DFT results

formula & symmetry & case & theory & result \\
\hline
CaH$_2$GeO$_4$ & I-42d & at a pressure of 6 GPa & mBJ & hole eff. mass (directional harmonic avg.) 3.550 m₀ \\
ordered W$_{0.5}$Mo$_{0.5}$Te$_2$ & P2$_1$/m & +2.4% (001) biaxial strain & LDA & density of electronic states g(E) within roughly 0.4 eV on either side of the Fermi level 0.390 states/eV per atom \\